{"compound": "Cd₂HgSeTe₂", "space_group": "P3m1, #156", "method": "r2SCAN", "remark": "doubtful: the gap is so narrow that the bands may be crossed or inverted", "calculated E_g [eV]": 0.04}
{"compound": "PdNiGeSi", "space_group": "P2₁/m, #11", "system": "(010) face, 5.2 Å film", "method": "PBE", "surface energy per unit area [J/m²]": 1.23}
{"compound": "half-Heusler ZrCoSb", "space_group": "F-43m", "method": "PBE", "atomic volume [Å3/atom]": 18.9}
{"compound": "GeSiO4", "space_group": "C2", "system": "(001) surface, 6.3 Å film", "method": "HSE06@PBE", "valence band maximum below the vacuum level [eV]": 9.42}